{"formula": "amorphous Si3N4 with 4.3 NH2 and 4.3 NH per nm²", "case": "tetraisopropoxohafnium adsorbed, 2.33 nm² cell", "xc": "transition-state theory on optB88-vdW//r²SCAN+rVV10", "remark": "not checked against measurements; one patch of a glass that a learned potential made; the slab has a lower form", "Arrhenius activation energy for molecular desorption (250 °C) [eV]": 2.06, "log10 of the first-order rate constant for molecular desorption in s⁻¹ at 150 °C": -1.2, "log10 of the first-order rate constant for molecular desorption in s⁻¹ at 250 °C": 3.6, "log10 of the first-order rate constant for molecular desorption in s⁻¹ at 350 °C": 6.7, "log10 of the first-order rate constant for molecular desorption in s⁻¹ at 450 °C": 9.0}
{"formula": "amorphous SiO2 with 4.1 OH per nm²", "case": "trimethylaluminium adsorbed on a full inhibitor layer of (dimethylamino)trimethylsilane (bound by SiMe3(NMe2) + H* → SiC3H9* + C2H7N; 2.8 per nm²), less one molecule per cell,, 1.45 nm² cell", "xc": "transition-state theory on ωB97M-V//r²SCAN+rVV10", "remark": "not checked against measurements; one patch of a glass that a learned potential made; the slab has a lower form; with estimated vibrations", "Arrhenius activation energy for molecular desorption (250 °C) [eV]": 0.92, "log10 of the first-order rate constant for molecular desorption in s⁻¹ at 150 °C": 8.2, "log10 of the first-order rate constant for molecular desorption in s⁻¹ at 250 °C": 10.3, "log10 of the first-order rate constant for molecular desorption in s⁻¹ at 350 °C": 11.7}